{"compound": "InP", "space_group": "F-43m", "system": "inclusion of four hexagonally stacked layers on (111), both faces together", "method": "r²SCAN", "remark": "not checked against measurements", "fault energy per unit area [mJ/m²]": 41.4, "unrelaxed fault energy [mJ/m²]": 42.1}